DFT results

r²SCAN run on BaAg3Au2 in No. 191 finished: nearest neighbours (Ag–Au) = 2.85 Å, nearest neighbours (Ba–Au) = 3.36 Å
r²SCAN run on Fe5NiIr6 in Cmmm finished: nearest neighbours (Fe–Ir) = 2.57 Å, nearest neighbours (Ni–Ir) = 2.57 Å
r²SCAN run on Nb5Mn4P4 in No. 87 finished: nearest neighbours (Mn–P) = 2.30 Å, nearest neighbours (Nb–P) = 2.58 Å
r2SCAN+rVV10 run on Ca4BiTe2I in No. 139 finished: nearest neighbours (Ca–Bi) = 3.06 Å, nearest neighbours (Ca–I) = 3.19 Å, nearest neighbours (Ca–Te) = 3.20 Å
r²SCAN run on Pb4Hf2Nb2O13 in P1 finished: nearest neighbours (Nb–O) = 1.87 Å, nearest neighbours (Hf–O) = 2.05 Å, nearest neighbours (Pb–O) = 2.30 Å
r2SCAN+rVV10 run on Bi2S2BrCl in No. 25 finished: nearest neighbours (Bi–Cl) = 2.77 Å, nearest neighbours (Bi–S) = 2.79 Å, nearest neighbours (Bi–Br) = 2.90 Å
r²SCAN run on Ni2Pd4As3 in Amm2 finished: nearest neighbours (Ni–As) = 2.34 Å, nearest neighbours (Pd–As) = 2.49 Å
r2SCAN+rVV10 run on C8H9BrN2O in P21 finished: nearest neighbours (H–N) = 1.02 Å, nearest neighbours (C–H) = 1.08 Å, nearest neighbours (C–O) = 1.24 Å, nearest neighbours (C–C) = 1.38 Å, nearest neighbours (C–Br) = 1.90 Å